Calculated properties

compound	symmetry	system	method	remark	specific surface energy [J/m^2]
In3GaPSb3	Cm	(010) surface, 8.8 Å film	SevenNet-l3i5 (machine-learned potential)	-	0.36
Bi2S2Se	Immm	(100) surface, 12.2 Å film	HSE06	doubtful: the cells may differ in a second way, such as a distortion that only some of them made, so their differences needn't come from the stated change	0.18
Ca2GaSi	Amm2	(010) surface, 8.8 Å film	r²SCAN	-	1.01
PuIr2Si2	P4/nmm	(100) surface, 8.2 Å film	PBEsol	not the ground state	1.91
ordered PbSe0.8Te0.2	Immm	(001) surface, 10.9 Å film	PBEsol	-	0.49
La5NS4	I4/mmm	(110) surface, 8.6 Å film	HSE06	doubtful: it includes the strain energy of another functional's geometry	0.47
WRu2Zn	P4/mmm	(110) surface, 6.5 Å film	optB88-vdW	doubtful: it includes the strain energy of another functional's geometry	2.45
TiMo2	I4/mmm	(110) surface, 11.0 Å film	r2SCAN+SOC	-	2.61
Pb5SnS4Se2	P-3m1	(10-10) surface, 10.9 Å film	WC	doubtful: it includes the strain energy of another functional's geometry	0.54
Hf2CuGa	Fm-3m	(110) surface, 4.6 Å film	r²SCAN	-	1.84
KCd2F5	Immm	(100) surface, 3.5 Å film	SevenNet-0 (machine-learned potential)	-	0.25
MgYbGa4	P-6m2	(11-20) surface, 10.9 Å film	SevenNet-0 (machine-learned potential)	-	0.69